We ran HSE06-D3(BJ)//r²SCAN+rVV10 on the reaction O-H* + Ru(EtCp)2 → O-Ru(EtCp)* + EtCpH (Ru(EtCp)2 = bis(ethylcyclopentadienyl)ruthenium) at a full inhibitor layer of 1,3-dimethylimidazol-2-ylidene (bound by IMe + H* → C5H9N2*; 0.7 per nm²) on methylated amorphous SiO2 (a model of SiOCH), with 2.8 Si-CH3 and 1.4 OH per nm² (1.45 nm² cell) (remark: not checked against measurements; one patch of a glass that a learned potential made; the slab may have a lower form) and found that its apparent barrier (transition state vs. separated reactants) is 1.59 eV, its surface reaction barrier starting from the adsorbed state is 2.57 eV, its change in transition-state energy due to the inhibitor (inhibited − uninhibited, most favorable site on each) is 0.35 eV, its reaction energy from the separated reactants to the adsorbed products is 0.74 eV and its overall reaction energy, separated reactants to separated products is 2.13 eV. When the reaction HfCl4 → HfCl3* + Cl* at a full inhibitor layer of trimethylamine (bound by NMe3 → C3H8N* + ½ H2; 3.2 per nm²) on bare ruthenium(0001) (1.57 nm² periodic slab model) is calculated with r²SCAN+rVV10 (remark: not checked against measurements; the inhibitors move aside, over an unknown barrier; the top may be a constrained point on the way into the layer), the apparent barrier (transition state vs. separated reactants) is -0.35 eV and the change in transition-state energy due to the inhibitor (inhibited − uninhibited, most favorable site on each) is 2.46 eV. We ran rev-vdW-DF2//r²SCAN+rVV10 on the reaction O-H* + HfCl4 → O-HfCl3* + HCl at a full inhibitor layer of bis(dimethylamino)dimethylsilane (bound by SiMe2(NMe2)2 + H* → SiC4H12N* + C2H7N; 2.3 per nm²) on hydroxylated m-ZrO₂(-111) with 4.5 bridging OH/nm² (1.33 nm² periodic slab model) (remark: not checked against measurements; a higher saddle may lie on the way; from a constrained structure, not a true saddle; the reference layer relaxed to a lower form; the true top may be higher) and found that its apparent barrier (transition state vs. separated reactants) is 2.51 eV, its surface reaction barrier starting from the adsorbed state is 2.83 eV and its change in transition-state energy due to the inhibitor (inhibited − uninhibited, most favorable site on each) is 4.47 eV. When the reaction Si-H + H2S → Si-SH + H2 of one molecule with one Si-H bond in a-SiCN:H with 39 at.% H (modeled as Si₃₆N₂₂C₂₈H₅₄) (local environment of one typical 1.5 Å bond: 1 H, 1 N and 2 C around the attacked Si, 1 Si on the leaving H) is calculated with r²SCAN on r²SCAN+rVV10 geometries (remark: barely checked against measurements; the glass is a bond-switching model; probably about 0.2 eV too low, to judge by coupled cluster on molecules), the relative TS energy ΔETS (w.r.t. the gas-phase reactant and guest-free glass) is 1.99 eV and the reaction barrier measured from the molecule's most stable state beside the bond is 2.18 eV. When the reaction [C4H9S]* + Ru(EtCp)2 → EtCp* + [C4H9S]Ru(EtCp) (Ru(EtCp)2 = bis(ethylcyclopentadienyl)ruthenium) at a full inhibitor layer of butanethiol (bound by BuSH + OH* → C4H9S* + H2O; 5.7 per nm²) on OH-covered wurtzite CoO(0001) (5.7 bridging OH/nm²) as a model for the native oxide on Co (1.40 nm² periodic slab model) is calculated with r²SCAN+rVV10 (remark: not checked against measurements; a structure isn't fully relaxed; from a constrained structure, not a true saddle), the apparent barrier (transition state vs. separated reactants) is 9.15 eV and the surface reaction barrier starting from the adsorbed state is 9.66 eV. When the reaction O-H* + HfCl4 → O-HfCl3* + HCl at a full inhibitor layer of iodoethane (bound by EtI → C2H5* + I*; 1.7 per nm²) on a-HfO₂ slab with 6.7 surface OH per nm² (1.19 nm² periodic slab model) is calculated with HSE06-D3(BJ)//r²SCAN+rVV10 (remark: not checked against measurements; one patch of a glass that a learned potential made), the apparent barrier (transition state vs. separated reactants) is -0.63 eV, the surface reaction barrier starting from the adsorbed state is 1.28 eV, the change in transition-state energy due to the inhibitor (inhibited − uninhibited, most favorable site on each) is 1.14 eV, the reaction energy from the separated reactants to the adsorbed products is -0.83 eV and the overall reaction energy, separated reactants to separated products is -0.72 eV. We ran r²SCAN+rVV10 on the reaction [C2H3O2]* + Hf(NO3)4 → NO3* + [C2H3O2]Hf(NO3)3 at a full inhibitor layer of acetic acid (bound by AcOH + NH2* → C2H3O2* + NH3; 4.3 per nm²), less one molecule per cell, on amorphous Si₃N₄ with 4.3 NH₂ and 4.3 NH per 100 Å² of surface (1.16 nm² periodic slab model) (remark: not checked against measurements; from a constrained structure, not a true saddle; its edge-sharing tetrahedra may be unusually reactive; one patch of a glass that a learned potential made; the slab has a lower form) and found that its apparent barrier (transition state vs. separated reactants) is 0.72 eV and its surface reaction barrier starting from the adsorbed state is 2.20 eV. When the reaction MoO2Cl2 → MoO2Cl* + Cl* at a full inhibitor layer of aniline (bound by aniline → C6H6N* + ½ H2; 2.0 per nm²) on bare tungsten(110) (1.48 nm² periodic slab model) is calculated with rev-vdW-DF2//r²SCAN+rVV10 (remark: not checked against measurements; an unconfirmed saddle), the apparent barrier (transition state vs. separated reactants) is -4.43 eV. When the reaction Mo(PhEt)2 → C16H19Mo* + H* (by C-H scission; Mo(PhEt)2 = bis(ethylbenzene)molybdenum) at a full inhibitor layer of (dimethylamino)trimethylsilane (bound by SiMe3(NMe2) → SiC5H14N* + ½ H2; 2.0 per nm²) on bare molybdenum(110) (1.54 nm² periodic slab model) is calculated with r²SCAN+rVV10 (remark: not checked against measurements; a structure isn't fully relaxed; an unconfirmed saddle), the apparent barrier (transition state vs. separated reactants) is 0.51 eV and the change in transition-state energy due to the inhibitor (inhibited − uninhibited, most favorable site on each) is 4.04 eV. When the reaction O-H* + Ru(tmm)(CO)3 → O-Ru(CO)3(tmm·H)* (Ru(tmm)(CO)3 = tricarbonyl(trimethylenemethane)ruthenium) at a full inhibitor layer of pyridine (bound by pyridine + H* → C5H6N*; 1.4 per nm²), less one molecule per cell, on amorphous TiO2 with 4.1 OH per nm² (1.46 nm² cell) is calculated with rev-vdW-DF2//r²SCAN+rVV10 (remark: not checked against measurements; one patch of a glass that a learned potential made), the apparent barrier (transition state vs. separated reactants) is 0.33 eV, the surface reaction barrier starting from the adsorbed state is 0.89 eV, the change in transition-state energy due to the inhibitor (inhibited − uninhibited, most favorable site on each) is -0.02 eV and the reaction energy from the separated reactants to the adsorbed products is -0.78 eV. When the reaction O-H* + AlMe2(OiPr) → O-AlMe(OiPr)* + CH4 (AlMe2(OiPr) = isopropoxodimethylaluminium) at a full inhibitor layer of aniline (bound by aniline + OH* → C6H6N* + H2O; 4.5 per nm²), less one molecule per cell, on a-Al₂O₃ slab with 7.2 surface OH per nm² (1.11 nm² periodic slab model) is calculated with rev-vdW-DF2//r²SCAN+rVV10 (remark: not checked against measurements; an unconfirmed saddle; one patch of a glass that a learned potential made; other bonds change too; the slab has a lower form), the apparent barrier (transition state vs. separated reactants) is -0.21 eV, the surface reaction barrier starting from the adsorbed state is 0.61 eV and the change in transition-state energy due to the inhibitor (inhibited − uninhibited, most favorable site on each) is 1.39 eV. We ran optB88-vdW//r²SCAN+rVV10 on the reaction O-[C3H9Si]* + Hf(NMe2)4 → O-Hf(NMe2)3* + [C3H9Si]NMe2 (Hf(NMe2)4 = tetrakis(dimethylamido)hafnium) at a full inhibitor layer of (dimethylamino)trimethylsilane (bound by SiMe3(NMe2) + H* → SiC3H9* + C2H7N; 3.9 per nm²), less one molecule per cell, on a-Ta₂O₅ slab with 4.7 surface OH per nm² (1.27 nm² periodic slab model) (remark: not checked against measurements; from a constrained structure, not a true saddle; one patch of a glass that a learned potential made; the slab has a lower form) and found that its apparent barrier (transition state vs. separated reactants) is 1.02 eV and its surface reaction barrier starting from the adsorbed state is 1.90 eV. We ran rev-vdW-DF2//r²SCAN+rVV10 on the reaction [C5H9O2]* + Hf(NMe2)4 → NMe2* + [C5H9O2]Hf(NMe2)3* (Hf(NMe2)4 = tetrakis(dimethylamido)hafnium) at a full inhibitor layer of pivalic acid (bound by tBuCOOH → C5H9O2* + ½ H2; 3.4 per nm²) on bare copper(111) (1.48 nm² periodic slab model) (remark: not checked against measurements; from a constrained structure, not a true saddle) and found that its apparent barrier (transition state vs. separated reactants) is 1.88 eV and its surface reaction barrier starting from the adsorbed state is 2.40 eV. When the ligand transfer O* + SOCl2 → O-SOCl* + Cl*, which hands Cl to a top Cu atom (originally bonded to 1 O) on unpassivated Cu₂O(111) surface (in-plane supercell area: 1.24 nm2) is calculated with rev-vdW-DF2//r²SCAN+rVV10 (remark: not checked against measurements; a higher saddle may lie on the way; a lower path may exist; the path was followed in a higher electronic state; the saddle covers only a later part of the step; the saddle may be that of another motion), the energy of the transition state relative to the isolated reactants is -1.57 eV. We ran rev-vdW-DF2 on r²SCAN+rVV10 geometries on the reaction Si-O + CH3OH → Si-OCH3 + H-O of one molecule with one Si-O bond in methylated silica glass (SiCOH) with three Si atoms for every two methyl groups (simulation cell Si₂₇C₁₈O₄₅H₅₄) (for one representative 1.62 Å Si–O bond, attacked Si coordinated by 4 O, leaving O by 2 Si, Si–O–Si angle 139°) (remark: barely checked against measurements; the glass is a bond-switching model; probably about 0.2 eV too low, to judge by coupled cluster on molecules) and found that its relative TS energy ΔETS (w.r.t. the gas-phase reactant and guest-free glass) is 1.32 eV and its reaction barrier measured from the molecule's most stable state beside the bond is 1.79 eV. We ran r²SCAN on r²SCAN+rVV10 geometries on the reaction Si-CH3 + H2 → Si-H + CH4 of one molecule with one Si-CH3 bond in organosilicate glass (SiCOH) with one methyl group to each Si (modelled as Si22C22O33H66) (at one 1.85 Å bond picked for a low transition state, with the attacked Si bonded to 2 O and 2 C, and the leaving C to 3 H and 1 Si at angles of 111°, 111° and 113° to the bond) (remark: barely checked against measurements; the glass is a bond-switching model; other bonds change too; probably about 0.2 eV too low, to judge by coupled cluster on molecules) and found that its relative TS energy ΔETS (w.r.t. the gas-phase reactant and guest-free glass) is 2.90 eV and its reaction barrier measured from the molecule's most stable state beside the bond is 2.91 eV.